Computed values

Task: estimate the optB86b-vdW result for K₂CaIBr₃ (Cm, #8) (remark: doubtful: it includes the strain energy of another functional's geometry).
Answer: E_mix (ref. K₂CaBr₄ and K₂CaI₄, both C2/m) -6.491 meV/atom